Computed values

Within r2SCAN+rVV10, the reaction Al(SCH3)2* + F* + CH3SH(g) → Al(SCH3)3* + HF(g) at a top Al atom (originally bonded to 5 F) on α-AlF<sub>3</sub>(01-12) at its fivefold-coordinated site (1.92 nm^2 surface supercell) (remark: not checked against measurements; a state may be metastable) is found to have a reaction energy of the ligand's uptake of 2.10 eV.